First-principles data

Formula	Case	Theory	Remark	Binding energy (positive if bound) relative to interstitial H 7.3 Å into the bixbyite In2O3 (Fermi level at the VBM of bixbyite In2O3) [eV]	Binding energy (positive if bound) relative to interstitial H 7.3 Å into the bixbyite In2O3 (Fermi level at mid-gap of bixbyite In2O3) [eV]
W_In + H near the a-Al2O3/bixbyite-In2O3(001) interface	6.6 Å deep in bixbyite-phase In2O3, relative to interface 1	HSE06	one site in one model; the passivant doesn't stay bonded at the defect; an unsure charge correction; not checked against measurements	-0.28	-0.28